{"formula": "Nb_Si in CoSi(100) (Co/Si-terminated, site depth 3.0 Å)", "xc": "rev-vdW-DF2", "Nb height above the topmost atoms of the clean surface [Å]": -2.91, "deviation of the niobium atom from the regular lattice position [Å]": 0.07, "minimum Nb–Co interatomic distance [Å]": 2.43, "minimum Nb–Si interatomic distance [Å]": 2.70, "Bader charge on Nb [e]": 1.12, "maximum atomic displacement d_max in the host [Å]": 0.24}
{"formula": "Nb_Si in NiSi(111) (Ni/Si-terminated, site depth 2.5 Å)", "case": "indices refer to a cell with b < a < c", "xc": "rev-vdW-DF2", "remark": "a whole plane shifted sideways, so it may depend on the slab's size", "Nb height above the topmost atoms of the clean surface [Å]": -1.88, "deviation of the niobium atom from the regular lattice position [Å]": 0.66, "minimum Nb–Ni interatomic distance [Å]": 2.40, "minimum Nb–Si interatomic distance [Å]": 2.66, "Bader charge on Nb [e]": 1.11, "maximum atomic displacement d_max in the host [Å]": 0.84}
{"formula": "Nb in place of one Al atom 4.9 Å below the Al/Sc-terminated Al3Sc(111) surface", "xc": "rev-vdW-DF2", "Nb height above the topmost atoms of the clean surface [Å]": -4.89, "deviation of the niobium atom from the regular lattice position [Å]": 0.03, "minimum Nb–Al interatomic distance [Å]": 2.83, "minimum Nb–Sc interatomic distance [Å]": 2.92, "Bader charge on Nb [e]": -0.45, "maximum atomic displacement d_max in the host [Å]": 0.10}
{"formula": "Nb_Ni in NiSi2(111) (Si-terminated, site depth 0.7 Å)", "xc": "rev-vdW-DF2", "Nb height above the topmost atoms of the clean surface [Å]": -0.33, "deviation of the niobium atom from the regular lattice position [Å]": 0.39, "minimum Nb–Si interatomic distance [Å]": 2.56, "Bader charge on Nb [e]": 0.75, "maximum atomic displacement d_max in the host [Å]": 0.49}
{"formula": "substitutional Nb at a top-layer Al site of the Al-terminated RuAl(100) surface", "xc": "rev-vdW-DF2", "remark": "run without spin, though it may be magnetic", "Nb height above the topmost atoms of the clean surface [Å]": 0.12, "deviation of the niobium atom from the regular lattice position [Å]": 0.12, "minimum Nb–Ru interatomic distance [Å]": 2.49, "minimum Nb–Al interatomic distance [Å]": 2.95, "Bader charge on Nb [e]": 0.88, "maximum atomic displacement d_max in the host [Å]": 0.07}
{"formula": "Nb in place of one Si atom in the top plane of the Si-terminated CoSi2(111) surface", "case": "Nb relaxes off the site", "xc": "rev-vdW-DF2", "Nb height above the topmost atoms of the clean surface [Å]": -2.01, "deviation of the niobium atom from the regular lattice position [Å]": 2.01, "minimum Nb–Si interatomic distance [Å]": 2.49, "minimum Nb–Co interatomic distance [Å]": 2.58, "Bader charge on Nb [e]": 0.91, "maximum atomic displacement d_max in the host [Å]": 0.36}